First-principles data

gaseous titanium tetrafluoride (TiF4), Ti atom (bonded to 4 F), isolated molecule; r²SCAN+rVV10; d(Ti–F): 1.75 Å